Crystal & Symmetry & Case & Method & Remark & Theoretical band gap [eV] & lab value \\
\hline
chalcopyrite silver aluminum sulfide & - & - & TPSSh & - & 2.88 & band gap 3.13 eV (chalcopyrite) \\
barium cyanamide (BaCN2) & #12 & - & RS-DDH & - & 5.15 & - \\
BaSrH3Br & #12 & - & GLLB-SC & - & 4.62 & - \\
RbMg4Sb3 & #123 & under an applied pressure of 2 GPa & HISS+SOC & - & 1.21 & - \\
RbNaZn2As2 & #164 & keeping the RbNaZn2P2 lattice & GW (G0W0 from HSE06) & - & 1.49 & - \\
FrTl2NbSe2S2 & Fmm2 & - & PBEsol & - & 1.62 & - \\
Ni5Al & Cmmm & - & AM05 & - & 0.00 & - \\
TaNbCo3Ag & #160 & - & vdW-DF2 & - & 0.00 & - \\
VNbWC3 & #107 & +1.5% [100] uniaxial strain & r²SCAN+SOC & - & 0.00 & - \\
GeSi4C & #44 & - & HSE06 & doubtful & 0.27 & - \\
CaAuGe & P-6m2 & - & PBEsol+SOC & - & 0.00 & - \\
BaPbLu4O8 & #38 & (001) biaxial strain, ε_∥ = +3%, ε_⊥ = 0 & MS0 & - & 3.10 & - \\
Fe6Sn3Si2Ge & #71 & - & HSE06 & - & 0.00 & - \\
ordered Hg0.25Cd0.75Te & #38 & - & vdW-DF2 & - & 0.00 & Hg0.25Cd0.75Te (alloy, F-43m): optical gap 1.15 eV (film, electrodeposited as x = 0.72, annealed at 300 C with Hg loss, optical absorption) \\
V5Al & Cmmm & at 20 GPa & r2SCAN & - & 0.00 & - \\
GaAlB2Sb4 & #38 & - & HSEsol & - & 0.52 & - \\